formula; space group; system; theory; remark; energy barrier [eV]
Ir; Fm-3m, no. 225; exchange of a solute Mn atom with a neighboring Ir vacancy, jump distance 2.72 Å, fractional displacement (0, 0.5, 0.5); RPBE; not checked against measurements; 1.18